{"compound": "Hf7C3", "space_group": "R-3m", "system": "neutral C vacancy (site 2 of 2), 30-atom cell", "method": "DFT (PBEsol)", "electronic density of states near the Fermi level (within about 0.4 eV) [states/eV per atom]": 0.657}
{"compound": "In₃Na", "space_group": "Pm-3m", "system": "neutral point defect V_In, periodic cell with 32 atoms", "method": "DFT (PBEsol)", "electronic density of states near the Fermi level (within about 0.4 eV) [states/eV per atom]": 0.403}
{"compound": "BeGeHgSe₄", "space_group": "I-4", "system": "point defect Ga_Ge, sublattice concentration 1/5", "method": "r2SCAN+rVV10", "theoretical maximum gap around the Fermi energy [eV]": 1.270, "theoretical HOMO-LUMO gap [eV]": 0.000}
{"compound": "MgAu3Zn4", "space_group": "C2/m", "system": "(010) surface, 9.1 Å film", "method": "BEEF-vdW", "theoretical band gap [eV]": 0.00}
{"compound": "CaF₆GaLi", "space_group": "P312", "method": "HISS", "theoretical maximum gap around the Fermi energy [eV]": 10.34, "theoretical HOMO-LUMO gap [eV]": 10.34}
{"compound": "Cu₆NiSc₂", "space_group": "C2/m", "method": "DFT (PBEsol)", "remark": "without LO-TO splitting", "highest phonon wavenumber at q = 0 (without LO–TO splitting) [cm^-1]": 297}
{"compound": "BiSeCl", "space_group": "Pnma", "method": "PET-OMat-S+D3(BJ) (machine-learned potential)", "V/N [Å3/atom]": 27.5}
{"compound": "BGaNP(11-20) surface", "space_group": "P3m1", "system": "film thickness 4.8 Å", "method": "HSE06 hybrid DFT", "ionization potential [eV]": 5.92}
{"compound": "Bi₃Sb₃Se₂Te₇", "space_group": "P3m1", "system": "point defect S_Te (site 7 of 7), sublattice concentration 1/21", "method": "rVV10", "theoretical HOMO-LUMO gap [eV]": 0.108}
{"compound": "GaN₂Ti₇", "space_group": "Fm-3m", "method": "r2SCAN meta-GGA", "length of lattice vector a [Å]": 8.255}
{"compound": "LuNbO₆Sr₂ double perovskite", "system": "neutral point defect V_Lu, periodic cell with 40 atoms", "method": "DD-RSH-CAM", "theoretical HOMO-LUMO gap [eV]": 2.326, "total spin magnetic moment of the cell [μB]": 3, "highest spin magnetic moment among all atomic sites [μB]": 0.648}
{"compound": "Pt6Ni2Al", "space_group": "C2/m", "system": "(001) surface, 7.7 Å film", "method": "r2SCAN meta-GGA", "mean nearest-neighbor separation [Å]": 2.547, "distance between the top and bottom atomic planes of the slab [Å]": 6.462, "minimum interatomic distance [Å]": 2.538}
{"compound": "Na2MgH4Se2O10", "space_group": "P-1", "system": "Cd substituting for Na, 1 in 4", "method": "HSE06 hybrid DFT", "remark": "doubtful: the cell isn't fully relaxed", "theoretical maximum gap around the Fermi energy [eV]": 2.124, "theoretical HOMO-LUMO gap [eV]": 2.124, "total spin magnetic moment of the cell [μB]": 1, "highest spin magnetic moment among all atomic sites [μB]": 0.440}
{"compound": "Cs₂GePbSnTe₄", "space_group": "Cm", "method": "HSE06 hybrid DFT", "E_f [eV per atom]": -0.61}
{"compound": "FeZn₂(001) surface", "space_group": "Cmcm", "system": "film thickness 8.4 Å", "method": "HISS", "remark": "doubtful: it includes the strain energy of another functional's geometry", "γ_surf [J m⁻²]": 1.12}
{"compound": "AgAs₃Sn₂", "space_group": "Cc", "system": "point defect In_Sn (site 2 of 2), sublattice concentration 1/12", "method": "PET-OMat-S+D3(BJ) (machine-learned potential)", "energy of substitution [eV]": -0.06}